CuAl7 in Fm-3m, neutral aluminum vacancy (V_Al) (next to 10 Al and 2 Cu), 64-atom simulation cell, Al-rich chemical potentials
functional: GGA-PBEsol
formation energy: 0.89 eV